Calculated properties

Within PBEsol, diffusion of S along the fcc Ag Σ5 (310)[001] symmetric tilt GB (remark: the same calculation in r2SCAN missed its lab check) is found to have a migration barrier of the pair of substitutional S and a vacancy on Ag sites (along [001]) of 0.40 eV, a migration barrier of the pair of substitutional S and a vacancy on Ag sites (along [1-30]) of 0.57 eV and a migration barrier of the S interstitial or interstitialcy (along [001]) of 0.33 eV.